When hexagonal Ba2Au2SnAs (space group P-6m2, No. 187) is calculated with HSE06, the theoretical band gap Eg is 0.00 eV.

We ran BEEF-vdW on the (11-20) facet of rhombohedral Pt2NiAg (space group R-3m, No. 166) (8.2 Å film) and found that its theoretical band gap Eg is 0.00 eV.

When the (11-20) facet of hexagonal Ti4AlC2S (space group P-6m2, No. 187) (7.8 Å film) is calculated with HISS, the theoretical band gap Eg is 0.00 eV.

When the (101) surface of Zr2Ta2Rh (space group I4/mmm) (13.0 Å film) is calculated with r²SCAN-L, the theoretical band gap Eg is 0.00 eV.

When the (100) surface of SrAgZnSi2 (space group I-4m2) (4.3 Å film) is calculated with PBEsol, the theoretical band gap Eg is 0.00 eV.

When the (11-20) facet of hexagonal ordered Ba0.75Sr0.25 (space group P-6m2, No. 187) (8.6 Å film) is calculated with HSEsol, the theoretical band gap Eg is 0.00 eV.

When the (110) facet of cubic GdHg (space group Pm-3m, No. 221) (7.8 Å film) is calculated with PBEsol, the theoretical band gap Eg is 0.00 eV.

When a film, in (010) orientation, of CaAgGe2 (about 8 Å thick (on the ordered crystal's own axes), with Cu for the outermost Ag) is calculated with r2SCAN, the theoretical band gap Eg is 0.00 eV.

We ran optB88-vdW on the (010) facet of monoclinic InGa4NAs4 (space group Cm, No. 8) (3.9 Å film) and found that its theoretical band gap Eg is 1.85 eV.

We ran HISS on the (10-10) facet of hexagonal Mg3RhCu2In3 (space group P-62m, No. 189) (13.1 Å film) and found that its theoretical band gap Eg is 0.00 eV.

We ran HSE06 on the (010) facet of monoclinic La3Co2Ga3 (space group C2/m, No. 12) (6.5 Å film) and found that its theoretical band gap Eg is 0.00 eV.

When a film, in (101) orientation, of SrRuGa (about 8 Å thick (on the ordered crystal's own axes), with Sn for the outermost Ga) is calculated with HISS, the theoretical band gap Eg is 0.00 eV.

We ran HSE06 on the (001) facet of tetragonal ZrCd (space group P4/nmm, No. 129) (8.9 Å film) and found that its theoretical band gap Eg is 0.00 eV.

When the (101) facet of tetragonal HfAgGe2 (space group P4/nmm, No. 129) (3.6 Å film) is calculated with PBEsol, the theoretical band gap Eg is 0.00 eV.

When the (100) surface of MgGa2GeN4 (space group I-42m) (6.9 Å film) is calculated with HSE12, the theoretical band gap Eg is 1.02 eV.

When the (100) facet of monoclinic Mg3La2Pd2 (space group C2/m, No. 12) (4.8 Å film) is calculated with HSE06, the theoretical band gap Eg is 0.00 eV.

When the (001) facet of monoclinic KNaZnSe2 (space group C2/c, No. 15) (10.8 Å film) is calculated with HSE06, the theoretical band gap Eg is 2.84 eV.

When monoclinic Co2Ni3Pd3 (space group P2/m, No. 10) is calculated with PBEsol+SOC, the theoretical band gap Eg is 0.00 eV.

We ran GW (G₀W₀@PBEsol) on monoclinic ordered Ga0.5Al0.25In0.25Te0.125Se0.375S0.5 (space group Cm, No. 8) and found that its theoretical band gap Eg is 1.58 eV.

When the (010) surface of Cu5Zn6 (space group Immm) (9.4 Å film) is calculated with PBEsol+D3, the theoretical band gap Eg is 0.00 eV.

We ran HSE06 on Hf2AlB6 (space group P6/mmm) and found that its theoretical band gap Eg is 0.00 eV.

When the (11-20) facet of trigonal In2AlNAs2 (space group P3m1, No. 156) (7.9 Å film) is calculated with HSEsol, the theoretical band gap Eg is 1.13 eV.

We ran sX-LDA on tetragonal TaPd2Cu (space group P4/mmm, No. 123) and found that its theoretical band gap Eg is 0.00 eV.

We ran v2-sregTM on the (110) facet of tetragonal TiAgZnIn (space group P4mm, No. 99) (8.4 Å film) and found that its theoretical band gap Eg is 0.00 eV.

When a (100) film of BeTl2SiTe4 (about 8 Å thick (on the ordered crystal's own axes), with Se for the outermost Te) is calculated with HSE06, the theoretical band gap Eg is 1.28 eV.

We ran HSE06 on the (010) facet of monoclinic NiAgCu2Al6 (space group Cm, No. 8) (6.2 Å film) and found that its theoretical band gap Eg is 0.00 eV.

We ran PBEsol on the (100) facet of orthorhombic MnCr2TeO8 (space group Cmmm, No. 65) (9.5 Å film) (remark: not the ground state) and found that its theoretical band gap Eg is 0.00 eV.

When monoclinic MnPtSe4 (space group C2/m, No. 12) is calculated with r2SCAN (remark: not the ground state), the theoretical band gap Eg is 0.00 eV.

We ran HSE12s on the (110) facet of orthorhombic PtPd2Cu (space group Cmcm, No. 63) (10.8 Å film) and found that its theoretical band gap Eg is 0.00 eV.

When a sheet of Re2STe3 (space group P-1) (2 layers) is calculated with HSE06+D3, the theoretical band gap Eg is 1.29 eV.

When the (110) surface of In2GaAlS6 (space group C2/c) (8.3 Å film) is calculated with HSE03, the theoretical band gap Eg is 2.59 eV.

When hexagonal LaAg3Zn2 (space group P63/mmc, No. 194) is calculated with HSE06, the theoretical band gap Eg is 0.00 eV.